With DFT-PBEsol, we obtain for Pb2HfZrO6 (space group P4/mmm) (at 9 GPa) a V/N of 13.4 Å3/atom.
Calculations on GeSn (space group C2/m, no. 12) ((001) plane strained biaxially by +1.5%) with GFN1-xTB (tight binding) yield a V/N of 20.2 Å3/atom.